DFT results

rev-vdW-DF2 predicts that the reaction Ru(PhEt)(chd)* → Ru(PhEt)* + chd* on Ru(0001) precovered with 7.5 NH per nm² (1.59 nm² cell, PhEt: ethylbenzene, chd: 1,3-cyclohexadiene) (remark: DFT didn't follow the whole path) has a Ru-C distance in the transition state (breaking bond) of 2.49 Å, a magnitude of the transition state's imaginary frequency (rigid slab) of 69 cm-1, a net Bader charge on the adsorbate in the transition state of 0.52 e and a zero-point correction to the forward barrier of -0.08 eV.